formula & symmetry & case & method & theoretical energy gap [eV] \\
\hline
wurtsalt ZnZrN$_2$ & No. 156 & pressure: 2.5 GPa & CAM-B3LYP & 6.16 \\
Al$_2$NP & No. 160 & - & SCAN0 & 1.25 \\
Zr$_2$N$_2$Te & No. 194 & under biaxial strain of +2% in the (0001) plane & r2SCAN+rVV10 & 0.00 \\
L12 Pt$_3$Pb & - & - & r2SCAN & 0.00 \\
BaCaAg$_2$As$_2$ & No. 164 & under biaxial strain of +2% in the (11$\bar{2}$0) plane & revPBE0+SOC & 0.88 \\
KH$_4$WNS$_4$ & No. 82 & - & rev-vdW-DF2 & 1.92 \\
gallium monoxide & No. 44 & -0.5% strain applied along the [010] axis & revPBE0 & 3.58 \\
Sc$_3$SnO & No. 221 & at the lattice parameters of La$_3$SnO & SCAN & 0.00 \\
HfNi$_2$Si$_2$ & No. 139 & -1% strain applied along the [001] axis & MS-B86bl & 0.00 \\
Hf$_2$Cu$_2$Si$_2$AsP & No. 99 & - & HISS+SOC & 0.00 \\
Zr6WPt & I4/mmm & - & LDA & 0.00 \\
Ti$_2$CuIn & No. 123 & - & HISS & 0.00 \\